| Formula | Symmetry | Case | Method | Remark | Result |
|---|---|---|---|---|---|
| W2MoSiC4 | P3m1 | -1% (0001) biaxial strain | DFT (r2SCAN) | - | mean density of states in a window of roughly ±0.4 eV centred on EF 0.479 states/eV per atom; strain energy 2.884 meV per atom; mean in-plane normal stress in the tension-positive convention -3.895 GPa |
| spinel Co3Se4 | - | - | DFT (LDA) | - | mean density of states in a window of roughly ±0.4 eV centred on EF 0.725 states/eV per atom |
| A15 V3Pb | Pm-3n | - | DFT (LDA) | - | mean density of states in a window of roughly ±0.2 eV centred on EF 1.582 states/eV per atom |
| WNi5Al4 | P4/mmm | - | DFT-PBEsol | without LO-TO splitting | highest phonon wavenumber at q = 0 (without LO–TO splitting) 350 1/cm |